Simulation summary

Crystal & Symmetry & Theory & Result \\
\hline
Ir4Mg3Si & Fmmm & r2SCAN+SOC & calculated band gap 0.00 eV \\
Ti7AlO12 & P1 & DFT (PBEsol) & magnetic moment 0.08 μB per atom \\